Computed values

| Compound | Symmetry | Method | Result |
|---|---|---|---|
| CsS3 | P-1 | r²SCAN+rVV10 shifted to the HSE06 gap | refractive index in the long-wavelength limit 2.12; high-frequency relative permittivity 4.51; refractive index at a wavelength of 589 nm 2.28; double refraction at long wavelengths 0.405; birefringence at a wavelength of 589 nm 0.551; direct absorption edge (α = 1 μm⁻¹) 2.72 eV |
| Li2Pd3O4 | Immm | r²SCAN shifted to the HSE06 gap | refractive index in the long-wavelength limit 2.63; high-frequency relative permittivity 6.93; refractive index at a wavelength of 589 nm 2.88; double refraction at long wavelengths 0.481; birefringence at a wavelength of 589 nm 0.688; direct absorption edge (α = 1 μm⁻¹) 2.83 eV |
| La2ZnVO6 | P21/c | r²SCAN+U shifted to the HSE06 gap | refractive index in the long-wavelength limit 2.17; high-frequency relative permittivity 4.73; refractive index at a wavelength of 589 nm 2.23; double refraction at long wavelengths 0.090; birefringence at a wavelength of 589 nm 0.104; Abbe no. 27 |
| NdYI6 | C2 | r²SCAN+rVV10 shifted to the HSE06 gap | refractive index in the long-wavelength limit 2.08; high-frequency relative permittivity 4.32; refractive index at a wavelength of 589 nm 2.18; double refraction at long wavelengths 0.033; birefringence at a wavelength of 589 nm 0.044; Abbe no. 15 |
| C8H8O4W | Aea2 | r²SCAN+rVV10 shifted to the HSE06 gap | refractive index in the long-wavelength limit 1.96; high-frequency relative permittivity 3.85; refractive index at a wavelength of 589 nm 2.06; double refraction at long wavelengths 0.121; birefringence at a wavelength of 589 nm 0.156; Abbe no. 13 |
| TlAtBr2 | R-3m | r²SCAN shifted to the HSE06 gap + SOC | refractive index in the long-wavelength limit 2.06; high-frequency relative permittivity 4.24; refractive index at a wavelength of 589 nm 2.24; double refraction at long wavelengths 0.579; birefringence at a wavelength of 589 nm 0.736; direct absorption edge (α = 1 μm⁻¹) 2.45 eV |
| Rb2Li14Hf3O14 | Immm | r²SCAN shifted to the HSE06 gap | refractive index in the long-wavelength limit 1.76; high-frequency relative permittivity 3.10; refractive index at a wavelength of 589 nm 1.78; double refraction at long wavelengths 0.002; birefringence at a wavelength of 589 nm 0.002; Abbe no. 49 |
| Li2SrNpSe4 | P2/m | r²SCAN shifted to the HSE06 gap | refractive index in the long-wavelength limit 2.44; high-frequency relative permittivity 5.96; refractive index at a wavelength of 589 nm 2.82; double refraction at long wavelengths 0.179; birefringence at a wavelength of 589 nm 0.292; direct absorption edge (α = 1 μm⁻¹) 2.09 eV |